First-principles data

tetragonal Pt₁₅MoS₁₆ in I4̄, #82, double counting: following, kelvin: 600
functional: r2SCAN+DMFT at 600 K
spectral weight on magnetic ions normalised to the total at the poorer edge of the DMFT energy gap, assigned 0 if there is no gap or a broad band sets it: 0.00 %

orthorhombic Ba₂CrS₄ in Pnma, #62, double counting: following, kelvin: 600
functional: r2SCAN+DMFT at 600 K
spectral weight on magnetic ions normalised to the total at the poorer edge of the DMFT energy gap, assigned 0 if there is no gap or a broad band sets it: 56 %

hexagonal Co₂B in P6₂22, #180, double counting: fixed, kelvin: 600
functional: r2SCAN+DMFT at 600 K with a fixed double counting
spectral weight on magnetic ions normalised to the total at the poorer edge of the DMFT energy gap, assigned 0 if there is no gap or a broad band sets it: 0.00 %

tetragonal Cr₂GeO₆ in P4₂/mnm, #136, double counting: following, kelvin: 600
functional: r2SCAN+DMFT at 600 K
spectral weight on magnetic ions normalised to the total at the poorer edge of the DMFT energy gap, assigned 0 if there is no gap or a broad band sets it: 0.00 %

perovskite CdVO₃, u: 8.0, double counting: following, kelvin: 600
functional: r2SCAN+DMFT at 600 K with U = 8 eV
spectral weight on magnetic ions normalised to the total at the poorer edge of the DMFT energy gap, assigned 0 if there is no gap or a broad band sets it: 0.00 %

orthorhombic CrTi₂O₆ in Cmmm, #65, double counting: fixed, kelvin: 600
functional: r2SCAN+DMFT at 600 K with a fixed double counting
spectral weight on magnetic ions normalised to the total at the poorer edge of the DMFT energy gap, assigned 0 if there is no gap or a broad band sets it: 0.00 %

NbFeSn in F-43m, double counting: fixed, kelvin: 600
functional: r2SCAN+DMFT at 600 K with a fixed double counting
spectral weight on magnetic ions normalised to the total at the poorer edge of the DMFT energy gap, assigned 0 if there is no gap or a broad band sets it: 0.00 %

orthorhombic TiFeSi₂ in Pbam, #55, double counting: fixed, kelvin: 600
functional: r2SCAN+DMFT at 600 K with a fixed double counting
spectral weight on magnetic ions normalised to the total at the poorer edge of the DMFT energy gap, assigned 0 if there is no gap or a broad band sets it: 0.00 %